wurtzite aluminium nitride (P63mc), Ni interstitial, +1 charge state with 1 unpaired e⁻
functional: r2SCAN
d(Ni–Al) for the 4th nearest Al atom: 2.33 angstrom
k_stretch(Ni–Al) for the 4th nearest Al: 5.7 eV/Å²
d(Ni–Al) for the 5th–6th nearest Al atoms: 2.36 angstrom
bond-stretching force constant k between Ni and its 5th through 6th closest Al atoms: 4.9 eV/Å²
d(Ni–N) for the 4th nearest N atom: 2.41 angstrom
k_stretch(Ni–N) for the 4th nearest N: -0.7 eV/Å²